DFT results

thallium cadmium fluoride (R-3c, rhombohedral) by DFT-HSE06 => calculated lowest direct bandgap 5.22 eV, mass density 7.12 g/cc; vs experimental value: TlCdF3 (perovskite (cubic), Pm-3m): density 7.309 g/cm³ (298 K, X-ray)